* Hg$_2$MgSTe$_2$ [I$\bar{4}$m2]: PET-MAD-S 1.6 (machine-learned potential) elastic constant C$_{44}$ 11.20 GPa, Poisson's ratio from the Hill-averaged bulk and shear moduli 0.391, longitudinal sound velocity v$_l$ (polycrystalline) 2.946 km/s, transverse acoustic velocity v$_T$ in polycrystalline form 1.246 km/s, Debye temperature (elastic) 132.7 K
* TlHBr2 [I4/mcm]: PBEsol Debye temperature (elastic) 125.6 K
* Pt4Cu3Ag2 [Imm2], on the lattice of Rh4Cu3Ag2: PBEsol average distance from each atom to its closest neighbor 2.587 Å, average of the 12 shortest interatomic distances from the Pt site 2.684 Å
* Pb$_3$ZnSe$_3$Te [Pm]: PBEsol hole effective mass (harmonic mean over directions) 0.425 m0
* Ga2Al4P5As [P3m1], -1.5% biaxial strain in the (0001) plane: HSE06 calculated electronic band gap 1.89 eV
* GaSnBi [I4mm], -0.5% biaxial strain parallel to (100): HSE06 calculated electronic band gap 0.00 eV
* TaCrAl$_6$ [P4/mmm]: PBEsol magnetic moment 0.15 μB/atom
* NbW8 [I4/mmm], +1.5% biaxial strain in the (001) plane: r2SCAN mean atomic volume 16.5 Å³/atom
* CsClF$_2$ [P6$_3$/mmc]: PBEsol (remark: without LO-TO splitting) highest Γ-point phonon frequency 573 cm⁻¹
* Nb$_4$Li$_3$ [P6/mmm]: HSE06 ΔE$_f$ 0.44 eV atom⁻¹
* ZrCuAl [Imma]: v2-sregTM (remark: doubtful: a missing or small moment may come from starting with too little spin, or none) magnetic moment 0.00 μB/atom
* Y$_3$C$_2$ [R$\bar{3}$m]: r2SCAN lattice parameter a 3.632 Å, unit-cell edge length c 28.16 Å, density 4.500 g/cm³, average distance from each atom to its closest neighbor 2.435 Å, minimum first-shell distance around C 2.385 Å, maximum distance from C to its first-shell neighbors 2.635 Å